{"compound": "SrLa₂Cr₂O₇", "space_group": "I4/mmm", "method": "r²SCAN+U", "remark": "has imaginary modes", "maximum imaginary frequency in the phonon spectrum (given as negative) [1/cm]": -36, "phonon cut-off frequency ν_max [1/cm]": 780, "highest Γ-point LO phonon wavenumber [1/cm]": 752}
{"compound": "Ag2SnTeS2", "space_group": "Imm2", "method": "r²SCAN+rVV10", "remark": "has imaginary modes", "maximum imaginary frequency in the phonon spectrum (given as negative) [1/cm]": -10, "phonon cut-off frequency ν_max [1/cm]": 368, "highest Γ-point LO phonon wavenumber [1/cm]": 368}
{"compound": "BaPtP₂O₇", "space_group": "Pnma", "method": "r²SCAN", "remark": "has imaginary modes", "maximum imaginary frequency in the phonon spectrum (given as negative) [1/cm]": -20, "phonon cut-off frequency ν_max [1/cm]": 1262, "highest Γ-point LO phonon wavenumber [1/cm]": 1262}
{"compound": "strontium cobalt tungstate (Sr₂CoWO₆)", "space_group": "C2/m", "method": "r²SCAN+U", "remark": "has imaginary modes", "maximum imaginary frequency in the phonon spectrum (given as negative) [1/cm]": -50, "phonon cut-off frequency ν_max [1/cm]": 843}